GGA-PBE predicts that HfZrO$_4$ in Cmmm, no. 65 has a volume of 12.9 Å³ per atom.

GGA-PBE gives WGeSi(100) surface in I4mm, no. 107 (6.5 Å thick film) a density of states within about 0.2 eV of the Fermi level of 0.739 states/eV per atom.